{"compound": "rock-salt CaO", "space_group": "Fm-3m", "system": "at 0.5 GPa", "method": "DFT-PBE", "electron band mass [m₀]": 0.57, "lab value": "CaO (phase not stated) at ambient pressure: electron mass = 0.68 m_e (700 to 800 K, polaron, Hall mobility)"}
{"compound": "ScPb2NbO6", "space_group": "Amm2", "method": "DFT-PBEsol", "remark": "doubtful", "electron band mass [m₀]": 1.01}
{"compound": "wadsleyite (Mg2SiO4)", "space_group": "Imma", "system": "-1% uniaxial strain along [001]", "method": "DFT-PBEsol", "electron band mass [m₀]": 0.39}
{"compound": "orthorhombic BiF3", "space_group": "Pnma, no. 62", "system": "(001) biaxial strain, ε = -1.5%", "method": "DFT-PBE", "remark": "doubtful", "electron band mass [m₀]": 1.34}
{"compound": "rhombohedral BaFe2TiO6", "space_group": "R3, no. 146", "method": "DFT (r2SCAN)", "remark": "doubtful", "electron band mass [m₀]": 4.81}
{"compound": "monoclinic InGaO3", "space_group": "C2/m, no. 12", "system": "at a pressure of 16 GPa", "method": "DFT-PBEsol", "electron band mass [m₀]": 0.21}
{"compound": "GaTe", "system": "2D form, -0.75% in-plane biaxial strain", "method": "rev-vdW-DF2", "electron band mass [m₀]": 0.28}
{"compound": "delafossite AgTaN2", "space_group": "R-3m, no. 166", "system": "(11-20) biaxial strain, ε = +0.5%", "method": "DFT (r2SCAN)", "remark": "doubtful", "electron band mass [m₀]": 0.37}
{"compound": "orthorhombic AlPb2NbO6", "space_group": "Pmm2, no. 25", "method": "DFT-PBEsol", "remark": "doubtful", "electron band mass [m₀]": 1.06}
{"compound": "rhombohedral BiInGa2O6", "space_group": "R-3, no. 148", "system": "R-3 ordering, 100% unlike pairs", "method": "DFT-PBE", "electron band mass [m₀]": 0.74}
{"compound": "Te3MoO12", "space_group": "P4/m", "method": "DFT-PBEsol", "electron band mass [m₀]": 0.69}
{"compound": "monoclinic Li2TaNbO6", "space_group": "C2/m, no. 12", "method": "DFT-PBEsol", "remark": "doubtful", "electron band mass [m₀]": 3.57}
{"compound": "monoclinic CaLa2HfO6", "space_group": "P2_1/c, no. 14", "method": "DFT-PBEsol", "electron band mass [m₀]": 1.93}
{"compound": "trigonal InSc3Al2N6", "space_group": "P3m1, no. 156", "method": "SCAN", "electron band mass [m₀]": 0.36}
{"compound": "orthorhombic MoW3S8", "space_group": "Imm2, no. 44", "system": "(001) biaxial strain, ε = +0.8%", "method": "PBE+D3(BJ)", "remark": "doubtful", "electron band mass [m₀]": 0.57}
{"compound": "tetragonal La2YAl3O9", "space_group": "P4/mmm, no. 123", "system": "(001) biaxial strain, ε = +1.5%", "method": "DFT (r2SCAN)", "electron band mass [m₀]": 0.54}